Compound, Case, Method, Remark, "Reaction energy of filling the O vacancy (negative if favourable) (from ½Cl2, charge 0 when empty and +1 when filled, Fermi level at the conduction band minimum) [eV]", "Reaction energy of filling the O vacancy (negative if favourable) (from ½Cl2, charge +2 when empty and +1 when filled, Fermi level at the conduction band minimum) [eV]"
Cl on O's site in amorphous In-Ga-Zn oxide (In:Ga:Zn = 5:1:3), "at an O site originally bonded to Zn at 2.10 Å, In at 2.10 Å, In at 2.12 Å, In at 2.33 Å", HISS, a learned potential made the glass; not checked against measurements; one site in one model, -1.78, -2.23